PBE run on Li2BiNbO6 (R3), -2% biaxial strain in the (10-10) plane finished: energy difference ΔE with respect to the unstrained lattice = 7.215 meV atom⁻¹, average of the two in-plane principal stresses (tension taken as positive) = -4.797 GPa